First-principles data

[CCSD(T)//ωB97X-D3(BJ)] the gas-phase dissociative ionization e⁻ + LaHEt2 → LaEt2 + H⁺ + 2 e⁻ (remark: not checked against measurements): thermochemical threshold energy at 0 K = 16.57 eV
[r²SCAN-D4//ωB97X-D3(BJ)] dissociative attachment process e + NbF2Cl3 → F + NbFCl3⁻ in the gas phase (remark: not checked against measurements): thermochemical threshold energy at 0 K = 2.86 eV
[CCSD(T)//ωB97X-D3(BJ)] the gas-phase ion-pair formation e⁻ + RhHCl → RhCl⁺ + H⁻ + e⁻ (remark: not checked against measurements): thermochemical threshold energy at 0 K = 10.83 eV
[r²SCAN-D4//ωB97X-D3(BJ)] dissociative attachment process e + Si2HCl5 → Cl + SiCl3SiHCl⁻ in the gas phase, parent molecule: pentachlorodisilane (remark: not checked against measurements): thermochemical threshold energy at 0 K = 1.77 eV
[ωB97M-V//ωB97X-D3(BJ)] the gas-phase dissociative electron attachment e⁻ + Al(SH)3 → Al(SH)2⁻ + SH (remark: not checked against measurements): thermochemical threshold energy at 0 K = 1.95 eV
[CCSD(T)//ωB97X-D3(BJ)] ion-pair production in the gas phase (e + NCO → O⁺ + CN⁻ + e), parent molecule: the neutral radical of the isocyanato ligand (remark: not checked against measurements): thermochemical threshold energy at 0 K = 15.34 eV
[ωB97M-V//ωB97X-D3(BJ)] process AlCl2(OCH2CF3)(g) + e⁻ → AlCl(OCH2CF3)(g) + Cl⁺(g) + 2e⁻ (remark: not checked against measurements): thermochemical threshold energy at 0 K = 18.19 eV
[B2GP-PLYP-D3(BJ)//ωB97X-D3(BJ)] gas-phase dissociative ionization e⁻ + ZrCp2Cl → ZrCpCl + Cp⁺ + 2 e⁻ (remark: not checked against measurements): thermochemical threshold energy at 0 K = 12.87 eV
[ωB97M-V//ωB97X-D3(BJ)] gas-phase dissociative electron attachment e⁻ + SeH(OtBu) → Se(OtBu)⁻ + H (remark: not checked against measurements): thermochemical threshold energy at 0 K = 1.12 eV
[PBE0-D3(BJ)//ωB97X-D3(BJ)] gas-phase dissociative ionization e⁻ + Sn(hmds) → Sn + hmds⁺ (rearranged) + 2 e⁻, hmds: bis(trimethylsilyl)amido (remark: not checked against measurements; an atom's spin-orbit lowering may be too small): thermochemical threshold energy at 0 K = 8.80 eV
[B2GP-PLYP-D3(BJ)//ωB97X-D3(BJ)] gas-phase dissociative ionization e⁻ + BBr3(OMe2) → BBr2(OMe2)⁺ + Br + 2 e⁻ (remark: not checked against measurements): thermochemical threshold energy at 0 K = 9.29 eV
[CCSD(T)//ωB97X-D3(BJ)] gas-phase dissociative ionization e⁻ + SiF2(NHMe) → SiF2⁺ + NHMe + 2 e⁻ (remark: not checked against measurements): thermochemical threshold energy at 0 K = 13.04 eV